Computed values

At the r2SCAN+rVV10 level, arsenic substituting for tellurium (next to 3 Ba, 2 Ca and 1 Sr) in barium strontium calcium telluride Ba2SrCaTe4 (#10) (12.5% As doping) shows a net spin magnetic moment per cell of 1 μB and a largest on-site spin moment of 0.606 μB.